crystal  system  theory  remark  ΔEB(O 1s, initial state) with respect to the pristine-film O average [eV]  O 1s BE shift (initial state only, same atom, defective minus pristine) [eV]
amorphous InGaZnO4 with a low mass density of 5.24 g cm⁻³  O atom (bonded to 2 In and 1 Ga; 3.11 Å from the defect) at an O vacancy (charge 0; the missing O was bonded to 2 In and 2 Zn; nearest metals In at 1.5 Å, Zn at 2.3 Å, In at 2.3 Å, Zn at 3.3 Å and Ga at 3.4 Å)  DFT (r2SCAN)  not checked against measurements; a learned potential made the glass; with the core hole its sign may differ  0.38  0.10